First-principles data

## Mg2RhIn (space group I-4m2)
r²SCAN results
resistivity–mean free path product along the worst axis: 18.1 ×10⁻¹⁶ Ω m²

## Y7Cu3 (space group P63mc)
r²SCAN results
ΔHf: -0.12 eV atom⁻¹

## CaAgAsO4 (space group I-4)
r²SCAN results
ΔHf: -1.73 eV atom⁻¹

## Sr3Ca2Pt2 (space group C2/m)
r²SCAN results
Fermi-level DOS including spin-orbit effects: 0.32 per eV per atom

## SrRhIrSn2 (space group P4/nmm)
r²SCAN results
compression modulus: 109 GPa

## Ca4C3S (space group P1)
r²SCAN results
ΔHf: -0.69 eV atom⁻¹

## Tm5Mg24 (space group I-43m)
r²SCAN results
absorptive part of the interband relative permittivity at 3 eV: 7.8
absorptive part of the interband relative permittivity at 5 eV: 2.7

## CrZn7 (space group Fm-3m)
r²SCAN results
volume-normalised absorption cross-section of a small spherical particle in water over 400–700 nm: 9.5 μm²/μm³
volume-normalised absorption cross-section of a small spherical particle in water over 700–1350 nm: 2.4 μm²/μm³

## CoPdF6 (space group R-3)
r²SCAN+U results
average spin moment per Co atom including induced moments: 3 μ_B

## VNi2Pt (space group I4/mmm)
r²SCAN results
absolute value of eQV_zz/h at the nickel nucleus: 0.222 MHz
maximum nickel nuclear quadrupole resonance (NQR) frequency: 0.111 MHz

## Rb2Mg(CO3)2 (space group R-3m)
r²SCAN results
rubidium 4p occupation number per atom: 6.0
occupied Rb 4p band center relative to the valence band maximum: -9.46 eV
carbon 2p occupation number per atom: 1.4
occupied C 2p band center relative to the valence band maximum: -6.16 eV
oxygen 2p occupation number per atom: 4.9
occupied O 2p band center relative to the valence band maximum: -3.33 eV

## Rb2SnBrCl5 (space group I4mm)
r²SCAN+rVV10 results
volume: 28.9 Å³/atom

## Sr2Ag (space group C2/m)
r²SCAN results
silver 4d occupation number per atom: 9.9
Ag 4d-band center vs. EF (occupied states): -5.06 eV

## Hf4CoAg (space group P4/mmm)
r²SCAN results
unsigned on-site spin magnetic moment (Co, w/ SOC): 1.40 μ_B

## ScRh3Ga2 (space group P-3m1)
r²SCAN results
bare conduction-electron plasma energy Ep: 3.85 eV
minimum unscreened plasma energy over polarizations: 3.51 eV
lowest bulk plasmon energy: 15.42 eV
solar absorptivity of the opaque material: 49 %
daylight transmission at 10 nm thickness: 27 %
width of the photon-energy range with hyperbolic dispersion: 0.00 eV

## Y3PtZn3Ge2 (space group P-62m)
r²SCAN results
real part ε1 of the complex permittivity for 633 nm light: 9.2
Im(ε) at 633 nm: 19

## CsTl2PbCl5 (space group Immm)
r²SCAN+rVV10 results
average QTAIM atomic volume of Cs: 42.6 Å³
average QTAIM atomic volume of Tl: 33.6 Å³
average QTAIM atomic volume of Pb: 22.3 Å³
average QTAIM atomic volume of Cl: 34.5 Å³

## C12H15N3O (space group P-1)
r²SCAN+rVV10 results
effective electron mass along a direction 3° from [010]: 3.4 m₀
mn* at 11° to the bc-plane normal: 14 m₀
electron effective mass at 12° from the c axis: 30 m₀

## HfPdAg (space group Cmcm)
r²SCAN results
resistivity–mean free path product along the worst axis: 20.4 ×10⁻¹⁶ Ω m²

## LiAc4PtO8 (space group Cmmm)
r²SCAN results
energy separation to the next valence band of the same spin: 0.00 eV

## C21H14F2O2 (space group P-1)
r²SCAN+rVV10 results
average QTAIM atomic volume of C: 10.5 Å³
average QTAIM atomic volume of H: 6.4 Å³
average QTAIM atomic volume of O: 16.0 Å³
average QTAIM atomic volume of F: 15.9 Å³

## KBa3US6 (space group R-3c)
r²SCAN+rVV10 results
absolute value of eQV_zz/h at the barium nucleus: 44.3 MHz
maximum barium nuclear quadrupole resonance (NQR) frequency: 22.2 MHz
principal component of the electric field gradient at the sulfur site: 0.99 ×10²¹ V/m²
EFG asymmetry parameter η at the S site: 0.68
absolute value of eQV_zz/h at the sulfur nucleus: 1.66 MHz
maximum sulfur nuclear quadrupole resonance (NQR) frequency: 0.891 MHz

## Rh7Sn (space group Fm-3m)
r²SCAN results
DOS at EF: 0.91 per eV per atom

## HfTe2 (space group R-3m)
r²SCAN+rVV10 results
shear elastic modulus: 14.5 GPa
Young's modulus of elasticity: 36.5 GPa
Poisson's coefficient ν: 0.26
calculated density: 7.56 g cm⁻³
K: 23.4 GPa
AU: 4.6

## Er(HSO4)3-II
r²SCAN results
compression modulus: 28 GPa

## V2Rh3Cu (space group P2/m)
r²SCAN results
volume: 13.3 Å³/atom

## TaFeB4 (space group P6/mmm)
r²SCAN results
average spin moment per Fe atom including induced moments: 2.87 μ_B

## CsYCr2O8 (space group P-3m1)
r²SCAN + SOC results
valence-band spin-splitting energy: 0.00 meV
valence-band spin-splitting coefficient α: 0.00 eV Å
spin-splitting energy ΔE (CB): 0.00 meV
conduction band spin splitting parameter αc: 0.00 eV Å

## CdI2-type magnesium diiodide
r²SCAN+rVV10 results
second-order elastic constant C11: 50.8 GPa
second-order elastic constant C12: 14.7 GPa
second-order elastic constant C13: 6.4 GPa
second-order elastic constant C33: 22.1 GPa
second-order elastic constant C44: 5.5 GPa
second-order elastic constant C14: -1.3 GPa

## C6H4CuN6O4 (space group C2/m)
HSE results
calculated VBM–CBM gap: 3.68 eV

## ordered Ba2.5Sr2.5Mg (space group C2/m)
r²SCAN results
DOS at EF: 1.14 per eV per atom

## Tl4Dy3ErS8 (space group R-3m)
r²SCAN+rVV10 results
me* in the ab plane: 1.2 m₀
me* along c: 0.70 m₀